SrTe [P6_3/mmc], -1.2% uniaxial strain along [11-20] by r²SCAN -> unit cell dimension a 4.667 angstrom, c lattice constant 8.130 angstrom, crystallographic density Dx 4.701 g cm⁻³, average nearest-neighbor distance 3.363 angstrom, shortest bond length from Te to its first coordination sphere 3.363 angstrom, longest Te–X distance (X = first-shell neighbor) 3.372 angstrom [experiment: unstrained SrTe (rock-salt, Fm-3m): density 4.83 g/cm³]
K2TeCl4 [I4/mmm] by r²SCAN -> calculated smallest direct gap 2.406 eV
Co2Cr [P6_3/mmc] by r²SCAN -> bulk elastic modulus 276 GPa
Mg2VO3 [Immm] by PBEsol -> bulk elastic modulus 172 GPa
TaNaKRbSe4 [I-4] by evGW0@r²SCAN -> calculated band gap 4.2 eV
Mn2InGa [P4/mmm] by PET-OMat-S (machine-learned potential) (remark: without LO-TO splitting) -> highest Γ-point phonon frequency 227 1/cm
RbLi2InBr4Cl2 [P-1] by r²SCAN -> mean Br–neighbor distance (3 nearest neighbors) 2.745 angstrom
AlAgMo3Nb3 [Pmm2] by PBEsol -> electronic density of states near the Fermi level (within about 0.2 eV) 1.108 states/eV per atom
RhIrBaO6 [P312], +1% uniaxial strain along [0001] by PBEsol -> electronic density of states near the Fermi level (within about 0.2 eV) 0.670 states/eV per atom, strain energy 0.341 meV atom⁻¹, σ (uniaxial, tension positive) 0.751 GPa
PbCdC4N4S4 [C2] by r²SCAN (remark: doubtful: it relaxed to a cell whose proportions differ from the given one's by over 8%; without LO-TO splitting) -> highest Γ-point phonon frequency 2055 1/cm
L21 InAu2Zr by PBEsol+SOC (remark: doubtful) -> Fermi-surface average of vF 6.863 10⁵ m/s
NaK3Cl4 [Cmmm] by GW (G0W0 from HSE06) -> calculated band gap 8.4 eV
Sn4Ge7Si [P3m1], -3% biaxial strain in the (0001) plane by PBEsol -> electronic density of states near the Fermi level (within about 0.4 eV) 0.205 states/eV per atom, average of the two in-plane principal stresses (tension taken as positive) -4.061 GPa
WAs2 [C2/m], +3% uniaxial strain along [010] by r²SCAN -> longest W–X distance (X = first-shell neighbor) 3.449 angstrom, strain averaged over the two transverse directions -0.688 %
Al4CdMgO8 [F-43m] by PBEsol (remark: doubtful) -> directionally averaged hole effective mass (harmonic mean) 1.067 m₀
BaHN [I4mm] by PBEsol+D3(BJ) -> calculated band gap 1.5 eV
AsCu3 [Pm-3m], at 3 GPa by SCAN -> electronic density of states near the Fermi level (within about 0.2 eV) 0.264 states/eV per atom
AlZn2V [P4/mmm] by HISS+SOC -> lowest Γ-point phonon frequency excluding acoustic modes (imaginary reported as negative) 167.7 1/cm
RuRbO3 [R-3m] by r²SCAN -> electronic density of states near the Fermi level (within about 0.4 eV) 0.368 states/eV per atom
InSc8 [I4/mmm] by PET-OMat-S (machine-learned potential) -> V/N 24 Å3/atom
Ni3FeMn4 [Fmm2] by PBEsol+SOC -> magnetic moment 0.0 Bohr magnetons per atom
HfZrPtS6 [P3m1] by rVV10 -> single-crystal elastic constant C13 15.30 GPa, single-crystal elastic constant C33 41.69 GPa, single-crystal elastic constant C44 12.94 GPa, ν (Hill average) 0.236
Al2RhRu2Ti [P4mm] by PBEsol -> bulk elastic modulus 221 GPa
BaAu2Ga2 [I4/mmm], +1.5% uniaxial strain along [001] by LDA -> V/N 22 Å3/atom
La3SnO [Imm2] by HSE06 (remark: doubtful: it includes the strain energy of another functional's geometry) -> E_form -1.5 eV per atom
NbTa [Fd-3m] by PET-OMat-S (machine-learned potential) -> G_Hill 20.76 GPa, E_Hill 59.90 GPa, single-crystal elastic constant C11 219.8 GPa, single-crystal elastic constant C12 151.9 GPa, single-crystal elastic constant C44 14.77 GPa, ν (Hill average) 0.443
GaPt3 [Pm-3m], on the lattice of Pt3Pb by HSE06 -> lowest Γ-point phonon frequency excluding acoustic modes (imaginary reported as negative) 37.83 1/cm
Sr3Ga2SnGe [Imm2] by PBEsol -> Debye characteristic temperature from elastic data 264.3 K
IrAgCu2 [P4/mmm], at 2.5 GPa by r²SCAN -> relative volume variation -1.393 %
Au2Rb2SeS [Amm2] by HSE06 -> highest zone-center phonon frequency of the computed cell 334.4 1/cm
HfMgBaSe4 [P4/nbm] by r²SCAN+SOC (remark: doubtful: it includes the strain energy of another functional's geometry) -> E_form -1.7 eV per atom
Ge3Sn6C [R3m] by rVV10 -> calculated band gap 0.0 eV